compound; system; functional; remark; quadrupole coupling C_Q of ¹¹⁵In [MHz]; field-gradient asymmetry η
amorphous In-Ga oxide (In:Ga = 1:2); "In atom (bonded to 5 O; 2.63 Å from the defect) at interstitial H (charge -1; as a hydroxyl; nearest metals Ga at 2.4 Å, Ga at 2.4 Å, Ga at 2.5 Å, In at 2.6 Å and Ga at 3.1 Å)"; r2SCAN; "such values missed their lab check, which had only other elements; a learned potential made the glass; metals trap two of the electrons, and in HSE06 such forms are almost never as stable as charge +1; includes a lasting rearrangement of the glass"; 74; 0.37